DFT results

r2SCAN meta-GGA predicts that an H atom (of a hydroxyl; nearest O at 0.971 and 2.50 Å; its O has Zn at 1.99 Å (which has 4 O), Zn at 2.01 Å (4 O), Zn at 2.04 Å (4 O)) at interstitial H (charge +1; as a hydroxyl; nearest metals Zn at 2.5 Å, Zn at 2.5 Å, Zn at 2.6 Å, Ga at 3.1 Å and In at 3.6 Å) in amorphous In-Ga-Zn oxide (In:Ga:Zn = 1:3:6) (remark: such values missed their lab check, which had only other elements; a learned potential made the glass; includes a lasting rearrangement of the glass) has a ²H NMR quadrupolar coupling parameter C_Q of 0.283 MHz and a η_Q of 0.03.
r2SCAN meta-GGA gives an H atom (neighbours In at 1.84 Å (which has 5 O), Zn at 1.87 Å (4 O); nearest O at 2.45 and 2.80 Å) at an O vacancy holding one H (charge +1; as H on metal; the missing O was bonded to 3 In and 2 Zn; nearest metals Zn at 1.9 Å, In at 2.1 Å, In at 2.5 Å, In at 2.7 Å and Zn at 2.7 Å) in amorphous In-Zn oxide (In:Zn = 1:2) (remark: such values missed their lab check, which had only other elements; a learned potential made the glass) a ²H NMR quadrupolar coupling parameter C_Q of 0.046 MHz and a η_Q of 0.44.
HSE06 on r2SCAN geometries gives an H atom (of a hydroxyl; nearest O at 0.997 and 1.72 Å; its O has Zn at 2.02 Å (which has 4 O), Zn at 2.03 Å (4 O), Zn at 2.08 Å (4 O)) at interstitial H (charge +1; as a hydroxyl; nearest metals Zn at 2.3 Å, Zn at 2.4 Å, Zn at 2.6 Å, In at 2.8 Å and Zn at 3.0 Å) in a-InGaZnO (In:Ga:Zn = 5:1:3) (remark: such values missed their lab check, which had only other elements; a learned potential made the glass) a ²H NMR quadrupolar coupling parameter C_Q of 0.203 MHz and a η_Q of 0.03.
HSE06 on r2SCAN geometries predicts that an H atom (neighbours Zn at 1.66 Å (which has 3 O), Zn at 1.68 Å (4 O); nearest O at 2.61 and 2.78 Å) at interstitial H (charge -1; as H on metal; nearest metals Zn at 1.7 Å, Zn at 1.7 Å, Ga at 2.9 Å, Zn at 3.2 Å and Zn at 3.2 Å) in amorphous oxide of Ga and Zn in the atomic ratio 1:5 (remark: such values missed their lab check, which had only other elements; a learned potential made the glass; usually not the lowest form at this charge) has a ²H NMR quadrupolar coupling parameter C_Q of -0.043 MHz and a η_Q of 0.74.
LAK on r2SCAN geometries gives an H atom (neighbours Zn at 1.67 Å (which has 2 O), In at 1.91 Å (5 O); nearest O at 2.51 and 2.54 Å) at an O vacancy with one H 2.0 Å away (charge -1; as H on metal; the missing O was bonded to 3 In and 1 Zn; the metals nearest to the vacant site are Zn at 1.5 Å, In at 2.0 Å, In at 2.3 Å, In at 2.8 Å and In at 3.0 Å) in amorphous oxide of In and Zn in the atomic ratio 1:1 (remark: such values missed their lab check, which had only other elements; a learned potential made the glass; it may ionize in a larger cell; metals trap two of the electrons, and in HSE06 such forms are almost never as stable as charge +1; the sign means little, as η is near 1) a ²H NMR quadrupolar coupling parameter C_Q of 0.043 MHz and a η_Q of 0.98.
LAK on r2SCAN geometries gives an H atom (neighbours In at 1.78 Å (which has 5 O); nearest O at 2.56 and 2.62 Å; H at 1.62 Å) at two interstitial H from a split H2 (charge 0; as one H on metal and a hydroxyl; the metals nearest to either H are In at 1.8 Å, In at 2.6 Å, In at 2.6 Å, In at 2.6 Å and In at 2.7 Å) in a-InGaZnO (In:Ga:Zn = 4:1:1) (remark: such values missed their lab check, which had only other elements; a learned potential made the glass) a ²H NMR quadrupolar coupling parameter C_Q of 0.051 MHz and a η_Q of 0.19.
r2SCAN meta-GGA predicts that an H atom (neighbours Zn at 1.68 Å (which has 4 O), In at 1.79 Å (4 O); nearest O at 2.44 and 2.48 Å) at an O vacancy holding one H (charge +1; as H on metal; the missing O was bonded to 2 In and 2 Zn; nearest metals Zn at 1.5 Å, In at 2.2 Å, In at 2.3 Å, Zn at 2.3 Å and Zn at 3.4 Å) in a-InGaZnO (In:Ga:Zn = 3:1:1) (remark: such values missed their lab check, which had only other elements; a learned potential made the glass) has a ²H NMR quadrupolar coupling parameter C_Q of 0.051 MHz and a η_Q of 0.66.
r2SCAN meta-GGA predicts that an H atom (neighbours In at 1.87 Å (which has 4 O), In at 2.03 Å (5 O); nearest O at 2.46 and 2.52 Å) at interstitial H (charge -1; as H on metal; nearest metals In at 1.9 Å, In at 2.0 Å, Ga at 2.7 Å, In at 3.2 Å and In at 3.2 Å) in amorphous oxide of In and Ga in the atomic ratio 3:1 (remark: such values missed their lab check, which had only other elements; a learned potential made the glass; usually not the lowest form at this charge; includes a lasting rearrangement of the glass) has a ²H NMR quadrupolar coupling parameter C_Q of 0.039 MHz and a η_Q of 0.52.
r2SCAN meta-GGA gives an H atom (neighbours Ga at 1.67 Å (which has 3 O), Ga at 1.74 Å (3 O); nearest O at 2.77 and 2.81 Å) at an O vacancy holding one H (charge +1; as H on metal; the missing O was bonded to 3 Ga; nearest metals Ga at 1.8 Å, Ga at 1.8 Å, Ga at 3.3 Å, Ga at 3.4 Å and Ga at 3.4 Å) in a-InGaZnO (In:Ga:Zn = 1:3:2) (remark: such values missed their lab check, which had only other elements; a learned potential made the glass) a ²H NMR quadrupolar coupling parameter C_Q of 0.088 MHz and a η_Q of 0.13.
r2SCAN meta-GGA gives an H atom (of a hydroxyl; nearest O at 0.975 and 2.05 Å; its O has In at 2.17 Å (which has 4 O), In at 2.19 Å (6 O)) at interstitial H (charge -1; as a hydroxyl; nearest metals In at 2.5 Å, In at 2.6 Å, In at 2.7 Å, In at 2.9 Å and In at 3.0 Å) in In2O3 (amorphous) (remark: such values missed their lab check, which had only other elements; a learned potential made the glass; it may ionize in a larger cell; metals trap two of the electrons, and in HSE06 such forms are almost never as stable as charge +1) a ²H NMR quadrupolar coupling parameter C_Q of 0.266 MHz and a η_Q of 0.04.
LAK on r2SCAN geometries predicts that an H atom (neighbours Zn at 1.67 Å (which has 3 O), In at 2.04 Å (5 O); nearest O at 2.61 and 2.62 Å) at interstitial H (charge -1; as H on metal; nearest metals Zn at 1.7 Å, In at 2.0 Å, Zn at 2.5 Å, In at 3.1 Å and In at 3.3 Å) in amorphous oxide of In and Zn in the atomic ratio 2:1 (remark: such values missed their lab check, which had only other elements; a learned potential made the glass; usually not the lowest form at this charge; includes a lasting rearrangement of the glass) has a ²H NMR quadrupolar coupling parameter C_Q of 0.052 MHz and a η_Q of 0.30.
r2SCAN meta-GGA predicts that an H atom (of a hydroxyl; nearest O at 1.002 and 1.64 Å; its O has In at 2.22 Å (which has 5 O), In at 2.26 Å (5 O), In at 2.27 Å (6 O)) at interstitial H (charge +1; as a hydroxyl; nearest metals In at 2.5 Å, In at 2.6 Å, In at 2.7 Å, In at 2.8 Å and Zn at 2.9 Å) in amorphous oxide of In and Zn in the atomic ratio 5:1 (remark: such values missed their lab check, which had only other elements; a learned potential made the glass) has a ²H NMR quadrupolar coupling parameter C_Q of 0.188 MHz and a η_Q of 0.05.
HSE06 on r2SCAN geometries predicts that an H atom (neighbours Ga at 1.74 Å (which has 4 O), In at 1.92 Å (5 O); nearest O at 2.59 and 2.65 Å) at an O vacancy holding one H (charge +1; as H on metal; the missing O was bonded to 2 In and 2 Ga; nearest metals In at 2.1 Å, Ga at 2.2 Å, Ga at 2.4 Å, In at 2.5 Å and Zn at 2.9 Å) in a-InGaZnO (In:Ga:Zn = 2:3:1) (remark: such values missed their lab check, which had only other elements; a learned potential made the glass) has a ²H NMR quadrupolar coupling parameter C_Q of 0.050 MHz and a η_Q of 0.52.
r2SCAN meta-GGA gives an H atom (neighbours Ga at 1.60 Å (which has 4 O), Zn at 2.09 Å (4 O); nearest O at 2.38 and 2.47 Å) at interstitial H (charge -1; as H on metal; nearest metals Ga at 1.6 Å, Zn at 2.1 Å, In at 2.8 Å, Zn at 3.0 Å and Zn at 3.2 Å) in a-InGaZnO (In:Ga:Zn = 1:2:1) (remark: such values missed their lab check, which had only other elements; a learned potential made the glass; usually not the lowest form at this charge) a ²H NMR quadrupolar coupling parameter C_Q of 0.063 MHz and a η_Q of 0.28.
HSE06 on r2SCAN geometries gives an H atom (of a hydroxyl; nearest O at 1.002 and 1.65 Å; its O has Ga at 1.98 Å (which has 5 O), In at 2.16 Å (6 O), In at 2.51 Å (7 O)) at interstitial H (charge +1; as a hydroxyl; nearest metals Ga at 2.3 Å, Ga at 2.4 Å, In at 2.5 Å, Ga at 3.0 Å and In at 3.0 Å) in amorphous In-Ga oxide (In:Ga = 1:2) (remark: such values missed their lab check, which had only other elements; a learned potential made the glass) a ²H NMR quadrupolar coupling parameter C_Q of 0.187 MHz and a η_Q of 0.12.
r2SCAN meta-GGA gives an H atom (neighbours Zn at 1.65 Å (which has 3 O), Zn at 1.73 Å (4 O); nearest O at 2.20 and 2.61 Å) at interstitial H (charge -1; as H on metal; nearest metals Zn at 1.6 Å, Zn at 1.7 Å, Ga at 2.5 Å, Zn at 2.5 Å and Ga at 3.0 Å) in a-InGaZnO (In:Ga:Zn = 2:1:3) (remark: such values missed their lab check, which had only other elements; a learned potential made the glass; usually not the lowest form at this charge) a ²H NMR quadrupolar coupling parameter C_Q of 0.042 MHz and a η_Q of 0.81.